According to r2SCAN meta-GGA, pyrochlore Bi2Ru2O7 has an incompressibility of 189 GPa. According to r2SCAN meta-GGA, Na3NiHfV3O12 (Ia-3) has an incompressibility of 82 GPa. According to r2SCAN meta-GGA, monoclinic Y5ThO9 (C2/m, monoclinic) has an incompressibility of 155 GPa. At the r2SCAN+rVV10 level, Ra2Ga2Se5 (Pbca) shows an incompressibility of 35 GPa. At the r2SCAN meta-GGA level, tetragonal NbMnSb (P4/nmm, tetragonal) shows an incompressibility of 95 GPa. At the r2SCAN meta-GGA level, cubic Na2Pb2(SO4)3 (I2_13, cubic) shows an incompressibility of 40 GPa. According to r2SCAN meta-GGA, Zn17Zr18N36 (P3m1) has an incompressibility of 183 GPa. According to r2SCAN meta-GGA, monoclinic LuTi8O6 (P2/m, monoclinic) has an incompressibility of 174 GPa. According to r2SCAN+U+rVV10, monoclinic CuSe2O7 (C2/c, monoclinic) has an incompressibility of 35 GPa. According to r2SCAN meta-GGA, TaSi2AsP3 (Pnma) has an incompressibility of 40 GPa. At the r2SCAN meta-GGA level, orthorhombic Zr4Ge3Si5 (Amm2, orthorhombic) shows an incompressibility of 125 GPa. According to r2SCAN meta-GGA, tetragonal Y2Zr3C2N3 (I4/mmm, tetragonal) has an incompressibility of 206 GPa. At the r2SCAN+rVV10 level, cubic Mg3GaN (Pm-3m, cubic) shows an incompressibility of 82 GPa. At the r2SCAN+rVV10 level, cubic Ga4Sb3As (P-43m, cubic) shows an incompressibility of 59 GPa. According to r2SCAN meta-GGA, orthorhombic Li2HgAl2S5 (C222_1, orthorhombic) has an incompressibility of 51 GPa. According to r2SCAN+rVV10, tetragonal La3OsSbSiO2Br (P4/nmm, tetragonal) has an incompressibility of 76 GPa.